Relaxed structures from a DFT study of TaCl5 adsorbed on bare rutile TiO2(110)

They can include metastable forms and reference structures, such as a clean host or a free molecule. Learned potentials proposed many of the starting structures, and made any amorphous part.

A slab (Cl5H12O78TaTi36), relaxed in r2SCAN+rVV10 with the first 54 atoms held:
132
Lattice="10.9719 0 0 3.3121 10.4601 0 0 0 31" pbc="T T F"
H 0.693 0.504 5
H 3.074 2.247 5
H 5.455 3.991 5
H 7.835 5.734 5
H 10.216 7.477 5
H 12.597 9.221 5
H 6.201 1.511 5.433
O 2.484 1.582 5.391
O 4.865 3.325 5.391
H 8.581 3.255 5.433
H 10.962 4.998 5.433
O 7.245 5.068 5.391
H 2.371 6.741 5.433
O 9.626 6.812 5.391
H 4.751 8.485 5.433
O 12.007 8.555 5.391
H 7.132 10.228 5.433
O 3.415 10.299 5.391
O 6.676 0.872 6.001
O 9.057 2.615 6.001
O 11.438 4.358 6.001
O 2.846 6.102 6.001
O 5.227 7.845 6.001
O 7.608 9.588 6.001
Ti 0 0 7.27
Ti 5.486 0 7.27
O 9.032 0.152 7.27
O 4.321 1.591 7.27
Ti 2.381 1.743 7.27
Ti 7.867 1.743 7.27
O 11.413 1.895 7.27
O 6.701 3.335 7.27
Ti 4.761 3.487 7.27
Ti 10.247 3.487 7.27
O 2.821 3.639 7.27
O 9.082 5.078 7.27
Ti 1.656 5.23 7.27
Ti 7.142 5.23 7.27
O 5.202 5.382 7.27
O 11.463 6.821 7.27
Ti 4.037 6.973 7.27
Ti 9.523 6.973 7.27
O 7.583 7.125 7.27
O 2.871 8.565 7.27
Ti 6.417 8.717 7.27
Ti 11.903 8.717 7.27
O 9.963 8.869 7.27
O 5.252 10.308 7.27
O 6.676 0.872 8.538
O 9.057 2.615 8.538
O 11.438 4.358 8.538
O 2.846 6.102 8.538
O 5.227 7.845 8.538
O 7.608 9.588 8.538
O 0.035 -0.001 9.314
O 2.382 1.726 9.321
O 4.765 3.472 9.294
O 7.155 5.224 9.293
O 9.535 6.964 9.293
O 11.939 8.722 9.29
Ti 5.927 4.321 10.424
Ti 10.767 7.847 10.429
Ti 6.666 0.86 10.537
O 4.749 1.019 10.531
O 11.007 2.455 10.546
Ti 3.501 2.562 10.547
Ti 9.096 2.611 10.548
O 7.119 2.771 10.541
O 9.498 4.519 10.523
O 4.804 5.932 10.549
Ti 8.341 6.099 10.464
O 11.876 6.249 10.542
O 9.577 9.421 10.527
Ti 13.188 9.629 10.474
O 8.63 0.707 10.552
O 2.411 4.195 10.561
O 7.201 7.683 10.553
O 3.303 7.998 10.568
O 5.692 9.734 10.589
Ti 1.261 0.876 10.662
Ti 11.452 4.357 10.661
Ti 2.867 6.096 10.676
Ti 5.243 7.833 10.681
Ti 7.627 9.579 10.696
O 4.77 3.497 11.824
O 7.153 5.255 11.825
O 9.536 6.967 11.837
O 11.912 8.647 11.8
O 2.416 1.738 11.863
O 3.333 10.448 11.867
O 6.607 0.854 12.48
O 9.103 2.672 12.473
O 11.401 4.353 12.546
O 2.853 6.089 12.535
O 5.268 7.825 12.544
O 7.675 9.603 12.568
Ti 7.862 1.74 13.506
O 9.001 0.127 13.591
Ti 4.773 3.481 13.617
Ti 7.144 5.231 13.613
Ti 9.54 6.971 13.629
Ti 11.936 8.711 13.582
Ti 10.956 0.047 13.797
O 6.719 3.349 13.76
O 11.424 1.883 13.915
O 2.873 3.617 13.901
O 11.437 6.838 13.939
O 2.834 8.581 13.912
O 5.211 10.326 13.937
O 4.382 1.636 13.98
Ti 10.321 3.544 13.967
O 9.057 5.101 13.98
Ti 1.699 5.248 14.002
O 5.258 5.329 13.985
Ti 4.045 6.982 14.011
O 7.629 7.097 13.956
Ti 6.406 8.699 14.012
O 10.009 8.836 13.965
Ti 8.789 10.412 14.019
Ti 2.421 1.74 14.159
O 8.956 2.514 15.043
O 6.927 0.905 15.061
O 11.446 4.341 15.074
O 2.861 6.098 15.078
O 5.233 7.852 15.082
O 7.631 9.609 15.089
Cl 10.159 0.075 16.209
Cl 2.405 1.781 16.354
Ta 8.061 1.661 16.544
Cl 6.349 3.193 16.887
Cl 10.664 10.396 17.898
Cl 9.356 2.746 18.107

A slab (Cl5H12O78TaTi36), relaxed in r2SCAN+rVV10 with the first 54 atoms held:
132
Lattice="10.9719 0 0 3.3121 10.4601 0 0 0 31" pbc="T T F"
H 0.693 0.504 5
H 3.074 2.247 5
H 5.455 3.991 5
H 7.835 5.734 5
H 10.216 7.477 5
H 12.597 9.221 5
H 6.201 1.511 5.433
O 2.484 1.582 5.391
O 4.865 3.325 5.391
H 8.581 3.255 5.433
H 10.962 4.998 5.433
O 7.245 5.068 5.391
H 2.371 6.741 5.433
O 9.626 6.812 5.391
H 4.751 8.485 5.433
O 12.007 8.555 5.391
H 7.132 10.228 5.433
O 3.415 10.299 5.391
O 6.676 0.872 6.001
O 9.057 2.615 6.001
O 11.438 4.358 6.001
O 2.846 6.102 6.001
O 5.227 7.845 6.001
O 7.608 9.588 6.001
Ti 0 0 7.27
Ti 5.486 0 7.27
O 9.032 0.152 7.27
O 4.321 1.591 7.27
Ti 2.381 1.743 7.27
Ti 7.867 1.743 7.27
O 11.413 1.895 7.27
O 6.701 3.335 7.27
Ti 4.761 3.487 7.27
Ti 10.247 3.487 7.27
O 2.821 3.639 7.27
O 9.082 5.078 7.27
Ti 1.656 5.23 7.27
Ti 7.142 5.23 7.27
O 5.202 5.382 7.27
O 11.463 6.821 7.27
Ti 4.037 6.973 7.27
Ti 9.523 6.973 7.27
O 7.583 7.125 7.27
O 2.871 8.565 7.27
Ti 6.417 8.717 7.27
Ti 11.903 8.717 7.27
O 9.963 8.869 7.27
O 5.252 10.308 7.27
O 6.676 0.872 8.538
O 9.057 2.615 8.538
O 11.438 4.358 8.538
O 2.846 6.102 8.538
O 5.227 7.845 8.538
O 7.608 9.588 8.538
O 2.401 1.728 9.299
O 4.794 3.48 9.293
O 7.177 5.231 9.311
O 9.535 6.952 9.319
O 11.913 8.69 9.294
O 3.339 10.444 9.295
Ti 3.62 2.606 10.447
Ti 13.088 9.535 10.417
O 8.636 0.693 10.52
Ti 1.213 0.844 10.471
Ti 6.703 0.842 10.542
O 4.748 1.031 10.545
O 11.027 2.438 10.522
O 2.423 4.178 10.527
Ti 6.03 4.387 10.45
O 9.571 9.427 10.535
O 7.125 2.763 10.555
Ti 11.467 4.339 10.57
O 9.514 4.501 10.567
O 4.812 5.932 10.551
Ti 8.397 6.128 10.627
O 11.89 6.239 10.566
O 7.185 7.681 10.572
Ti 10.671 7.774 10.554
O 3.292 7.993 10.561
O 5.677 9.747 10.565
Ti 9.078 2.608 10.653
Ti 2.871 6.084 10.688
Ti 5.247 7.827 10.684
Ti 7.625 9.574 10.701
O 2.396 1.738 11.84
O 4.741 3.49 11.817
O 11.938 8.717 11.82
O 3.331 10.456 11.835
O 7.148 5.217 11.864
O 9.544 6.98 11.855
O 6.688 0.824 12.486
O 9.105 2.574 12.514
O 11.472 4.308 12.513
O 2.875 6.066 12.538
O 5.239 7.839 12.542
O 7.631 9.596 12.547
Ti 2.404 1.726 13.634
Ti 4.778 3.49 13.602
Ti 11.93 8.682 13.608
Ti 3.321 10.453 13.627
Ti 7.786 1.632 13.731
Ti 7.199 5.183 13.724
O 6.687 3.296 13.769
Ti 10.385 3.554 13.824
O 9.077 0.126 13.902
O 9.098 5.07 13.87
O 11.498 6.851 13.879
O 7.612 7.056 13.935
O 10.037 8.856 13.908
O 4.307 1.611 13.952
O 11.439 1.853 13.966
O 2.859 3.581 13.963
Ti 1.723 5.243 14.013
O 5.243 5.311 13.95
Ti 4.08 6.964 14.017
O 2.868 8.599 13.959
Ti 6.428 8.693 14.014
O 5.244 10.339 13.965
Ti 8.784 10.434 14.025
Ti 9.546 6.993 14.11
O 6.735 0.908 15.021
O 11.434 4.349 15.037
O 8.983 2.65 15.141
O 2.873 6.098 15.091
O 5.255 7.826 15.089
O 7.637 9.559 15.091
Cl 9.649 7.023 16.321
Cl 7.178 4.66 16.389
Ta 8.538 2.676 16.927
Cl 9.653 0.671 17.261
Cl 6.715 1.936 18.086
Cl 9.949 3.911 18.152

A slab (Cl5H12O78TaTi36), relaxed in r2SCAN+rVV10 with the first 54 atoms held:
132
Lattice="10.9719 0 0 3.3121 10.4601 0 0 0 31" pbc="T T F"
H 0.693 0.504 5
H 3.074 2.247 5
H 5.455 3.991 5
H 7.835 5.734 5
H 10.216 7.477 5
H 12.597 9.221 5
H 6.201 1.511 5.433
O 2.484 1.582 5.391
O 4.865 3.325 5.391
H 8.581 3.255 5.433
H 10.962 4.998 5.433
O 7.245 5.068 5.391
H 2.371 6.741 5.433
O 9.626 6.812 5.391
H 4.751 8.485 5.433
O 12.007 8.555 5.391
H 7.132 10.228 5.433
O 3.415 10.299 5.391
O 6.676 0.872 6.001
O 9.057 2.615 6.001
O 11.438 4.358 6.001
O 2.846 6.102 6.001
O 5.227 7.845 6.001
O 7.608 9.588 6.001
Ti 0 0 7.27
Ti 5.486 0 7.27
O 9.032 0.152 7.27
O 4.321 1.591 7.27
Ti 2.381 1.743 7.27
Ti 7.867 1.743 7.27
O 11.413 1.895 7.27
O 6.701 3.335 7.27
Ti 4.761 3.487 7.27
Ti 10.247 3.487 7.27
O 2.821 3.639 7.27
O 9.082 5.078 7.27
Ti 1.656 5.23 7.27
Ti 7.142 5.23 7.27
O 5.202 5.382 7.27
O 11.463 6.821 7.27
Ti 4.037 6.973 7.27
Ti 9.523 6.973 7.27
O 7.583 7.125 7.27
O 2.871 8.565 7.27
Ti 6.417 8.717 7.27
Ti 11.903 8.717 7.27
O 9.963 8.869 7.27
O 5.252 10.308 7.27
O 6.676 0.872 8.538
O 9.057 2.615 8.538
O 11.438 4.358 8.538
O 2.846 6.102 8.538
O 5.227 7.845 8.538
O 7.608 9.588 8.538
O 2.389 1.717 9.288
O 4.798 3.485 9.288
O 7.16 5.222 9.31
O 9.525 6.954 9.289
O 11.937 8.718 9.288
O 3.334 10.446 9.31
Ti 3.594 2.6 10.368
Ti 10.727 7.843 10.369
O 8.634 0.71 10.536
O 11.014 2.451 10.54
O 7.132 2.761 10.549
O 2.42 4.185 10.512
Ti 11.462 4.361 10.529
O 11.882 6.248 10.525
O 9.578 9.432 10.541
Ti 1.162 0.82 10.571
Ti 6.688 0.857 10.627
O 4.76 1.028 10.553
Ti 9.061 2.59 10.553
Ti 6.013 4.394 10.568
O 9.511 4.505 10.552
O 4.793 5.928 10.555
Ti 8.297 6.06 10.571
O 7.192 7.684 10.558
O 3.288 7.983 10.567
Ti 13.176 9.597 10.568
O 5.687 9.74 10.569
Ti 2.863 6.088 10.655
Ti 5.25 7.835 10.668
Ti 7.622 9.581 10.677
O 2.417 1.752 11.816
O 4.761 3.458 11.818
O 7.151 5.226 11.84
O 9.558 6.984 11.817
O 11.892 8.704 11.818
O 3.328 10.446 11.839
O 9.054 2.585 12.516
O 11.491 4.369 12.483
O 2.822 6.056 12.534
O 5.243 7.83 12.523
O 7.651 9.592 12.54
O 6.725 0.879 12.556
Ti 2.392 1.737 13.6
Ti 4.786 3.466 13.601
Ti 10.285 3.487 13.553
Ti 9.544 6.953 13.6
Ti 11.913 8.717 13.601
O 11.448 1.876 13.836
O 9.098 5.086 13.831
O 9.047 0.125 13.903
O 4.313 1.613 13.941
Ti 7.786 1.662 13.927
O 6.702 3.324 13.896
O 5.208 5.324 13.861
O 11.457 6.836 13.944
O 7.651 7.102 13.917
O 2.841 8.556 13.858
O 10.006 8.823 13.948
O 5.274 10.348 13.911
O 2.856 3.596 13.951
Ti 1.748 5.272 13.978
Ti 4.082 6.984 13.971
Ti 6.437 8.706 13.989
Ti 8.778 10.42 14.022
Ti 7.142 5.231 14.052
Ti 3.336 10.428 14.056
O 11.369 4.288 15.049
O 6.708 0.873 15.083
O 2.865 6.093 15.07
O 5.241 7.831 15.053
O 7.615 9.57 15.088
O 9.28 2.757 15.19
Cl 7.038 5.168 16.278
Cl 14.227 10.343 16.28
Ta 10.335 3.542 16.556
Cl 1.339 2.691 17.328
Cl 10.129 5.691 17.311
Cl 9.072 2.629 18.248

A slab (Cl5H12O78TaTi36), relaxed in r2SCAN+rVV10 with the first 54 atoms held:
132
Lattice="10.9719 0 0 3.3121 10.4601 0 0 0 31" pbc="T T F"
H 0.693 0.504 5
H 3.074 2.247 5
H 5.455 3.991 5
H 7.835 5.734 5
H 10.216 7.477 5
H 12.597 9.221 5
H 6.201 1.511 5.433
O 2.484 1.582 5.391
O 4.865 3.325 5.391
H 8.581 3.255 5.433
H 10.962 4.998 5.433
O 7.245 5.068 5.391
H 2.371 6.741 5.433
O 9.626 6.812 5.391
H 4.751 8.485 5.433
O 12.007 8.555 5.391
H 7.132 10.228 5.433
O 3.415 10.299 5.391
O 6.676 0.872 6.001
O 9.057 2.615 6.001
O 11.438 4.358 6.001
O 2.846 6.102 6.001
O 5.227 7.845 6.001
O 7.608 9.588 6.001
Ti 0 0 7.27
Ti 5.486 0 7.27
O 9.032 0.152 7.27
O 4.321 1.591 7.27
Ti 2.381 1.743 7.27
Ti 7.867 1.743 7.27
O 11.413 1.895 7.27
O 6.701 3.335 7.27
Ti 4.761 3.487 7.27
Ti 10.247 3.487 7.27
O 2.821 3.639 7.27
O 9.082 5.078 7.27
Ti 1.656 5.23 7.27
Ti 7.142 5.23 7.27
O 5.202 5.382 7.27
O 11.463 6.821 7.27
Ti 4.037 6.973 7.27
Ti 9.523 6.973 7.27
O 7.583 7.125 7.27
O 2.871 8.565 7.27
Ti 6.417 8.717 7.27
Ti 11.903 8.717 7.27
O 9.963 8.869 7.27
O 5.252 10.308 7.27
O 6.676 0.872 8.538
O 9.057 2.615 8.538
O 11.438 4.358 8.538
O 2.846 6.102 8.538
O 5.227 7.845 8.538
O 7.608 9.588 8.538
O 2.4 1.738 9.308
O 4.764 3.474 9.3
O 7.157 5.223 9.29
O 9.548 6.974 9.306
O 11.92 8.706 9.305
O 3.334 10.456 9.3
Ti 5.932 4.327 10.417
Ti 8.364 6.087 10.445
Ti 13.146 9.593 10.439
O 8.64 0.709 10.543
O 4.747 1.02 10.547
O 11.002 2.446 10.549
Ti 9.082 2.599 10.547
O 7.123 2.773 10.535
O 9.496 4.511 10.534
O 7.196 7.677 10.539
Ti 10.773 7.846 10.515
O 9.565 9.415 10.547
O 5.681 9.734 10.549
Ti 1.276 0.894 10.562
Ti 3.522 2.564 10.585
O 2.42 4.197 10.568
O 4.806 5.932 10.552
O 11.879 6.258 10.565
O 3.297 8.001 10.562
Ti 7.628 9.565 10.558
Ti 6.681 0.871 10.661
Ti 11.454 4.347 10.697
Ti 2.866 6.09 10.682
Ti 5.24 7.833 10.691
O 2.394 1.733 11.84
O 4.788 3.488 11.833
O 7.155 5.23 11.832
O 9.531 6.943 11.832
O 3.333 10.443 11.822
O 11.913 8.709 11.862
O 6.68 0.882 12.522
O 9.062 2.641 12.497
O 11.423 4.357 12.543
O 2.859 6.101 12.54
O 5.251 7.83 12.541
O 7.607 9.583 12.504
Ti 4.765 3.467 13.627
Ti 7.141 5.232 13.615
Ti 9.542 6.958 13.626
Ti 3.346 10.449 13.609
Ti 11.896 8.758 13.72
O 9.069 0.157 13.834
Ti 7.984 1.842 13.768
O 9.951 8.84 13.837
Ti 8.68 10.377 13.79
O 4.357 1.622 13.928
O 11.431 1.851 13.927
O 6.691 3.345 13.928
O 2.875 3.615 13.926
O 11.427 6.855 13.949
O 2.853 8.611 13.943
O 5.231 10.318 13.917
Ti 10.29 3.514 14.023
O 9.059 5.107 13.966
Ti 1.673 5.245 14.01
O 5.244 5.333 13.967
Ti 4.029 6.961 14.017
O 7.615 7.079 13.954
Ti 6.389 8.675 14.017
Ti 2.376 1.746 14.153
O 9.041 2.583 15.027
O 7.638 9.598 15.026
O 11.462 4.352 15.09
O 2.846 6.105 15.088
O 5.224 7.837 15.094
O 6.768 0.784 15.165
Cl 2.402 1.717 16.364
Cl 11.658 8.986 16.373
Ta 7.093 0.6 16.955
Cl 6.021 2.585 17.433
Cl 8.998 1.261 18.006
Cl 8.952 9.791 18.12

A slab (Cl5H12O78TaTi36), relaxed in r2SCAN+rVV10 with the first 54 atoms held:
132
Lattice="10.9719 0 0 3.3121 10.4601 0 0 0 31" pbc="T T F"
H 0.693 0.504 5
H 3.074 2.247 5
H 5.455 3.991 5
H 7.835 5.734 5
H 10.216 7.477 5
H 12.597 9.221 5
H 6.201 1.511 5.433
O 2.484 1.582 5.391
O 4.865 3.325 5.391
H 8.581 3.255 5.433
H 10.962 4.998 5.433
O 7.245 5.068 5.391
H 2.371 6.741 5.433
O 9.626 6.812 5.391
H 4.751 8.485 5.433
O 12.007 8.555 5.391
H 7.132 10.228 5.433
O 3.415 10.299 5.391
O 6.676 0.872 6.001
O 9.057 2.615 6.001
O 11.438 4.358 6.001
O 2.846 6.102 6.001
O 5.227 7.845 6.001
O 7.608 9.588 6.001
Ti 0 0 7.27
Ti 5.486 0 7.27
O 9.032 0.152 7.27
O 4.321 1.591 7.27
Ti 2.381 1.743 7.27
Ti 7.867 1.743 7.27
O 11.413 1.895 7.27
O 6.701 3.335 7.27
Ti 4.761 3.487 7.27
Ti 10.247 3.487 7.27
O 2.821 3.639 7.27
O 9.082 5.078 7.27
Ti 1.656 5.23 7.27
Ti 7.142 5.23 7.27
O 5.202 5.382 7.27
O 11.463 6.821 7.27
Ti 4.037 6.973 7.27
Ti 9.523 6.973 7.27
O 7.583 7.125 7.27
O 2.871 8.565 7.27
Ti 6.417 8.717 7.27
Ti 11.903 8.717 7.27
O 9.963 8.869 7.27
O 5.252 10.308 7.27
O 6.676 0.872 8.538
O 9.057 2.615 8.538
O 11.438 4.358 8.538
O 2.846 6.102 8.538
O 5.227 7.845 8.538
O 7.608 9.588 8.538
O 2.393 1.722 9.293
O 4.786 3.474 9.299
O 7.165 5.21 9.294
O 9.561 6.967 9.293
O 11.936 8.71 9.319
O 3.316 10.438 9.312
Ti 3.581 2.578 10.447
Ti 8.403 6.102 10.417
Ti 1.157 0.817 10.45
O 4.736 1.023 10.545
O 2.438 4.189 10.527
Ti 5.988 4.34 10.471
O 4.811 5.921 10.522
O 7.197 7.673 10.52
O 9.561 9.418 10.534
Ti 7.638 9.562 10.541
O 8.633 0.707 10.572
O 11.016 2.441 10.551
O 7.118 2.768 10.565
O 9.511 4.512 10.561
Ti 2.865 6.076 10.571
O 11.899 6.246 10.566
Ti 10.809 7.877 10.554
O 3.303 7.987 10.567
Ti 13.066 9.546 10.628
O 5.681 9.739 10.556
Ti 6.695 0.858 10.702
Ti 9.079 2.596 10.684
Ti 11.458 4.337 10.688
Ti 5.239 7.828 10.653
O 2.397 1.773 11.817
O 4.775 3.48 11.84
O 7.153 5.22 11.835
O 9.526 6.951 11.819
O 0.024 0 11.864
O 11.904 8.708 11.855
O 6.672 0.859 12.547
O 9.07 2.609 12.542
O 11.473 4.328 12.538
O 2.896 6.062 12.514
O 5.263 7.794 12.514
O 7.662 9.571 12.485
Ti 2.385 1.737 13.601
Ti 4.783 3.468 13.634
Ti 7.159 5.228 13.627
Ti 9.56 6.947 13.608
Ti 6.559 8.768 13.729
Ti 3.353 10.401 13.725
Ti 3.943 6.871 13.826
O 5.306 10.319 13.767
O 9.101 0.112 13.934
O 11.48 1.844 13.95
O 11.436 6.806 13.879
O 7.606 7.083 13.901
O 2.887 8.556 13.871
O 9.965 8.803 13.909
Ti 5.527 0.014 14.027
O 4.318 1.619 13.952
Ti 7.898 1.734 14.014
O 6.686 3.36 13.964
Ti 10.256 3.451 14.017
O 2.877 3.594 13.963
O 9.062 5.101 13.96
Ti 12.608 5.179 14.013
O 5.247 5.352 13.968
Ti 11.891 8.709 14.11
O 2.868 6.11 15.037
O 7.565 9.551 15.021
O 6.707 0.843 15.091
O 9.078 2.59 15.089
O 11.445 4.34 15.09
O 5.229 7.935 15.141
Cl 11.832 8.619 16.321
Cl 3.857 10.267 16.385
Ta 5.35 8.379 16.924
Cl 6.934 6.723 17.261
Cl 6.596 9.905 18.08
Cl 3.753 7.404 18.156

A slab (Cl5H12O78TaTi36), relaxed in r2SCAN+rVV10 with the first 54 atoms held:
132
Lattice="10.9719 0 0 3.3121 10.4601 0 0 0 31" pbc="T T F"
H 0.693 0.504 5
H 3.074 2.247 5
H 5.455 3.991 5
H 7.835 5.734 5
H 10.216 7.477 5
H 12.597 9.221 5
H 6.201 1.511 5.433
O 2.484 1.582 5.391
O 4.865 3.325 5.391
H 8.581 3.255 5.433
H 10.962 4.998 5.433
O 7.245 5.068 5.391
H 2.371 6.741 5.433
O 9.626 6.812 5.391
H 4.751 8.485 5.433
O 12.007 8.555 5.391
H 7.132 10.228 5.433
O 3.415 10.299 5.391
O 6.676 0.872 6.001
O 9.057 2.615 6.001
O 11.438 4.358 6.001
O 2.846 6.102 6.001
O 5.227 7.845 6.001
O 7.608 9.588 6.001
Ti 0 0 7.27
Ti 5.486 0 7.27
O 9.032 0.152 7.27
O 4.321 1.591 7.27
Ti 2.381 1.743 7.27
Ti 7.867 1.743 7.27
O 11.413 1.895 7.27
O 6.701 3.335 7.27
Ti 4.761 3.487 7.27
Ti 10.247 3.487 7.27
O 2.821 3.639 7.27
O 9.082 5.078 7.27
Ti 1.656 5.23 7.27
Ti 7.142 5.23 7.27
O 5.202 5.382 7.27
O 11.463 6.821 7.27
Ti 4.037 6.973 7.27
Ti 9.523 6.973 7.27
O 7.583 7.125 7.27
O 2.871 8.565 7.27
Ti 6.417 8.717 7.27
Ti 11.903 8.717 7.27
O 9.963 8.869 7.27
O 5.252 10.308 7.27
O 6.676 0.872 8.538
O 9.057 2.615 8.538
O 11.438 4.358 8.538
O 2.846 6.102 8.538
O 5.227 7.845 8.538
O 7.608 9.588 8.538
O 2.416 1.745 9.312
O 4.768 3.472 9.32
O 7.144 5.214 9.294
O 9.54 6.971 9.295
O 11.918 8.708 9.299
O 3.341 10.459 9.293
Ti 8.306 6.077 10.417
Ti 13.13 9.597 10.447
O 8.647 0.702 10.533
Ti 1.266 0.903 10.45
O 11.014 2.446 10.543
Ti 9.059 2.614 10.542
O 7.134 2.766 10.547
O 9.497 4.512 10.533
O 11.882 6.265 10.534
O 7.184 7.673 10.55
Ti 10.722 7.837 10.471
O 3.284 7.996 10.539
O 4.75 1.018 10.584
Ti 3.643 2.632 10.627
O 2.42 4.199 10.555
Ti 5.899 4.301 10.555
O 4.795 5.939 10.554
Ti 2.864 6.098 10.571
O 9.576 9.417 10.554
O 5.678 9.744 10.563
Ti 6.694 0.857 10.702
Ti 11.457 4.351 10.653
Ti 5.241 7.843 10.688
Ti 7.621 9.581 10.684
O 7.168 5.242 11.82
O 9.54 6.972 11.835
O 11.918 8.712 11.84
O 3.324 10.419 11.817
O 2.386 1.732 11.864
O 4.791 3.482 11.855
O 6.718 0.856 12.548
O 9.041 2.604 12.486
O 11.44 4.381 12.514
O 2.835 6.114 12.513
O 5.229 7.847 12.538
O 7.632 9.566 12.543
Ti 7.138 5.236 13.609
Ti 9.54 6.955 13.627
Ti 11.916 8.715 13.634
Ti 3.342 10.446 13.602
Ti 2.374 1.783 13.725
Ti 10.139 3.413 13.73
O 11.394 1.862 13.773
Ti 1.784 5.31 13.825
O 4.286 1.608 13.93
O 6.735 3.377 13.903
O 2.842 3.625 13.875
O 9.094 5.098 13.896
O 5.263 5.375 13.885
O 5.22 10.337 13.945
O 9.069 0.102 13.959
Ti 7.86 1.706 14.027
O 11.453 6.828 13.962
Ti 4.091 7.002 14.014
O 7.637 7.08 13.966
O 2.851 8.586 13.957
Ti 6.443 8.73 14.017
O 10.014 8.821 13.971
Ti 8.801 10.447 14.014
Ti 4.81 3.471 14.11
O 9.132 2.631 15.021
O 2.858 6.072 15.037
O 6.678 0.88 15.091
O 11.471 4.246 15.141
O 5.252 7.844 15.091
O 7.619 9.592 15.089
Cl 4.873 3.555 16.321
Cl 1.874 1.915 16.387
Ta 11.358 3.806 16.925
Cl 9.779 5.469 17.264
Cl 10.108 2.285 18.082
Cl 1.987 4.779 18.153

A slab (Cl5H12O78TaTi36), relaxed in r2SCAN+rVV10 with the first 54 atoms held:
132
Lattice="10.9719 0 0 3.3121 10.4601 0 0 0 31" pbc="T T F"
H 0.693 0.504 5
H 3.074 2.247 5
H 5.455 3.991 5
H 7.835 5.734 5
H 10.216 7.477 5
H 12.597 9.221 5
H 6.201 1.511 5.433
O 2.484 1.582 5.391
O 4.865 3.325 5.391
H 8.581 3.255 5.433
H 10.962 4.998 5.433
O 7.245 5.068 5.391
H 2.371 6.741 5.433
O 9.626 6.812 5.391
H 4.751 8.485 5.433
O 12.007 8.555 5.391
H 7.132 10.228 5.433
O 3.415 10.299 5.391
O 6.676 0.872 6.001
O 9.057 2.615 6.001
O 11.438 4.358 6.001
O 2.846 6.102 6.001
O 5.227 7.845 6.001
O 7.608 9.588 6.001
Ti 0 0 7.27
Ti 5.486 0 7.27
O 9.032 0.152 7.27
O 4.321 1.591 7.27
Ti 2.381 1.743 7.27
Ti 7.867 1.743 7.27
O 11.413 1.895 7.27
O 6.701 3.335 7.27
Ti 4.761 3.487 7.27
Ti 10.247 3.487 7.27
O 2.821 3.639 7.27
O 9.082 5.078 7.27
Ti 1.656 5.23 7.27
Ti 7.142 5.23 7.27
O 5.202 5.382 7.27
O 11.463 6.821 7.27
Ti 4.037 6.973 7.27
Ti 9.523 6.973 7.27
O 7.583 7.125 7.27
O 2.871 8.565 7.27
Ti 6.417 8.717 7.27
Ti 11.903 8.717 7.27
O 9.963 8.869 7.27
O 5.252 10.308 7.27
O 6.676 0.872 8.538
O 9.057 2.615 8.538
O 11.438 4.358 8.538
O 2.846 6.102 8.538
O 5.227 7.845 8.538
O 7.608 9.588 8.538
O 0.036 0.002 9.312
O 2.388 1.729 9.319
O 4.764 3.471 9.294
O 7.159 5.228 9.295
O 9.538 6.964 9.299
O 11.932 8.716 9.293
Ti 5.928 4.33 10.417
Ti 10.753 7.848 10.447
O 8.633 0.702 10.543
Ti 6.68 0.866 10.542
O 4.753 1.022 10.547
O 7.117 2.769 10.533
O 9.502 4.521 10.534
O 4.803 5.93 10.55
Ti 8.343 6.091 10.471
O 11.876 6.253 10.538
O 9.578 9.419 10.533
Ti 13.172 9.617 10.45
Ti 1.264 0.885 10.627
O 11.012 2.456 10.555
Ti 3.521 2.554 10.555
O 2.415 4.196 10.554
Ti 11.458 4.351 10.57
O 7.195 7.673 10.554
O 3.298 8.001 10.563
O 5.682 9.734 10.584
Ti 9.077 2.606 10.653
Ti 2.863 6.098 10.688
Ti 5.242 7.836 10.684
Ti 7.627 9.571 10.701
O 4.787 3.499 11.82
O 7.16 5.229 11.835
O 9.538 6.969 11.84
O 11.916 8.676 11.817
O 2.411 1.739 11.855
O 3.318 10.449 11.864
O 6.661 0.861 12.486
O 9.059 2.638 12.514
O 11.427 4.371 12.512
O 2.848 6.104 12.538
O 5.251 7.823 12.543
O 7.649 9.572 12.547
Ti 4.758 3.494 13.608
Ti 7.159 5.212 13.627
Ti 9.536 6.972 13.634
Ti 11.933 8.703 13.602
Ti 10.965 0.041 13.725
Ti 7.758 1.67 13.732
O 9.014 0.119 13.775
Ti 10.376 3.567 13.824
O 4.354 1.635 13.902
O 11.434 1.882 13.874
O 6.714 3.355 13.897
O 2.883 3.632 13.885
O 2.839 8.595 13.946
O 5.218 10.325 13.93
O 9.072 5.085 13.961
Ti 1.711 5.259 14.013
O 5.256 5.337 13.966
O 11.442 6.843 13.957
Ti 4.063 6.988 14.017
O 7.633 7.078 13.971
Ti 6.42 8.704 14.015
O 10.001 8.819 13.959
Ti 8.792 10.423 14.026
Ti 2.43 1.728 14.11
O 6.749 0.888 15.021
O 11.449 4.329 15.037
O 9.091 2.505 15.141
O 2.872 6.101 15.091
O 5.238 7.849 15.09
O 7.609 9.598 15.091
Cl 2.494 1.812 16.321
Cl 10.466 0.178 16.39
Ta 8.986 2.075 16.927
Cl 7.414 3.745 17.261
Cl 7.729 0.562 18.086
Cl 10.591 3.046 18.152
